Calculated properties

crystal  space group  system  method  remark  ⁶⁹Ga quadrupole coupling constant [MHz]  quadrupole asymmetry parameter  local spin population from Voronoi analysis [electrons]  l = 0 projected spin population in the atom's PAW sphere [electrons]  PAW-sphere p spin population of the atom [electrons]  d-projected spin magnetization within the atom's PAW sphere [electrons]
GaN  -  P–B complex (P_N–B_Ga), charge +1, spin 1/2, about Cs symmetry, nucleus: Ga with 4 N at 1.95 to 2.09 Å, 3.1 Å from the atom with the most spin  HSE  this charge is never the stable one  20.2  0.77  -0.001  -0.001  0.001  0.001
beta-Ga2O3  C2/m  Ti–Al complex (Ti_Ga–Al_Ga), charge 0, spin 1/2, on the Ga site with 6 O at a mean 2.00 Å and the Ga site with 6 O at a mean 2.00 Å, about C1 symmetry, nucleus: Ga with 6 O at 1.93 to 2.08 Å, 3.08 Å from the atom with the most spin  HSE  -  7.63  0.88  0.007  0.006  0.002  0.001